First-principles data

L12 Co3Cr (#221) by HISS (remark: doubtful: the cell isn't fully relaxed) -> theoretical band gap 0.0 eV
AgCa2 (#140) by DFT-r2SCAN -> density of states within about 0.2 eV of the Fermi level 0.718 states/eV per atom
(100) LiCl2 surface (#2), thickness t = 7.0 Å by DFT-PBEsol -> ionization energy 7.3 eV
InAg4Au (#65) by r²SCAN+SOC -> theoretical band gap 0.0 eV
GaZnCoRh (#216), neutral v_{Ga} defect, 32 atoms per supercell by DFT-PBEsol (remark: doubtful) -> density of states within about 0.4 eV of the Fermi level 0.958 states/eV per atom
(100) NiCoBaP2 surface (#119), thickness t = 5.7 Å by DFT-PBEsol -> density of states within about 0.2 eV of the Fermi level 0.441 states/eV per atom
LiIrSn4 (Fmmm), Cu substituting for Li, 1 in 4 by DFT-PBEsol -> density of states within about 0.4 eV of the Fermi level 0.250 states/eV per atom
(110) MoZrO4 surface (#141), thickness t = 5.3 Å by DFT-HSE06 -> mean distance to the nearest neighbour 2.070 Å, distance between the film's outermost nuclei 3.512 Å, shortest distance between two atoms 2.016 Å
La3Ni2N3P2 (I4/mmm) by SevenNet-0 (machine-learned potential) -> formation energy -1.1 eV/atom
InS (Pnnm), Rh substituting for In, 1 in 16 by SOGGA11 (remark: doubtful: it includes the strain energy of another functional's geometry) -> substitution energy 0.0 eV
6R-TaS2 (#160), I_{S} defect (site 1 of 4), dopant: I, 6.25% by r²SCAN+rVV10 -> lattice constant a 3.373 Å, lattice constant c 36.78 Å, mean distance from the doped site to its 3 nearest neighbours 2.868 Å, change in volume per atom 4.009 %
(110) Ni2Co3Si5 surface (#123), thickness t = 3.9 Å by HISS (remark: doubtful) -> density of states within about 0.2 eV of the Fermi level 0.284 states/eV per atom
GaCo3C (#221), Si_{Ga} defect, substituted fraction x = 1/7 by PET-MAD-S 1.6 (machine-learned potential) -> substitution energy 0.0 eV
MgVI4 (R-3m) by rVV10 -> theoretical widest gap near the Fermi level 1.244 eV, theoretical gap between filled and empty levels 1.244 eV
Al4Pt3IrCa2 (#21), Sn_{Al} defect (site 1 of 3), substituted fraction x = 1/12 by SOGGA11 -> density of states within about 0.4 eV of the Fermi level 0.406 states/eV per atom
Ge3SeTe2 (#156) by BEEF-vdW (remark: doubtful: it includes the strain energy of another functional's geometry) -> formation energy -0.1 eV/atom